Calculated properties

| formula | system | method | remark | initial-state ΔBE(Zn 1s) vs. the Zn mean in the defect-free film [eV] | defect-induced initial-state shift in the Zn 1s binding energy of the same atom [eV] |
|---|---|---|---|---|---|
| amorphous In-Ga-Zn-O (In:Ga:Zn = 10:1:1) | Zn atom (bonded to 4 O; 3.68 Å from the defect) at an O vacancy holding one H (charge +1; as H on metal; the missing O was bonded to 4 In; nearest metals In at 2.1 Å, In at 2.1 Å, In at 2.5 Å, In at 2.9 Å and Zn at 3.7 Å) | r2SCAN meta-GGA | not checked against measurements; a learned potential made the glass; without the cell's charged background, about 0.2 eV higher per unit of positive charge; with the core hole its sign may differ | 0.04 | 0.04 |
| amorphous Ga-Zn-O with Ga:Zn = 1:5 | Zn atom (bonded to 4 O; 3.46 Å from the defect) at interstitial H (charge -1; as a hydroxyl; nearest metals Ga at 2.4 Å, Zn at 2.6 Å, Zn at 2.7 Å, Zn at 2.8 Å and Zn at 2.8 Å) | r2SCAN meta-GGA | not checked against measurements; a learned potential made the glass; metals trap two of the electrons, and in HSE06 such forms are almost never as stable as charge +1; includes a lasting rearrangement of the glass; without the cell's charged background, about 0.2 eV higher per unit of positive charge; with the core hole its sign may differ | -0.15 | 0.09 |